Calculated properties

Formula	Symmetry	Case	Theory	Remark	Log10 of the solubility in Cl atoms per host atom (100 °C)	Log10 of the solubility in Cl atoms per host atom (400 °C)	Log10 of the solubility in Cl atoms per host atom (800 °C)
Ta2C	P-3m1	interstitial Cl, Cl takes a site of C and pushes that atom out, under 1 bar of Cl2, if no compound forms	r2SCAN+rVV10 on rescaled r2SCAN geometries	not checked against measurements; the lowest interstitial has a host atom off its site, which may take a high barrier to reach; in the undisturbed crystal it would dissolve less, bind to vacancies more strongly and perhaps move faster	-65.5	-38.2	-25.5
Mo2C	Pbcn	Cl interstitial, P_HCl = P_H2 = 1 bar, solid solution only, compounds not considered	RPBE on rescaled r2SCAN geometries	not checked against measurements; the lowest interstitial has a host atom off its site, which may take a high barrier to reach; in the undisturbed crystal it would dissolve less, bind to vacancies more strongly and perhaps move faster	-90.2	-52.5	-34.9
Ti2AlC	P6_3/mmc	Cl interstitial, at 1 bar Cl2, assuming no compound formation	DFT-r2SCAN	not checked against measurements	-15.3	-10.8	-8.7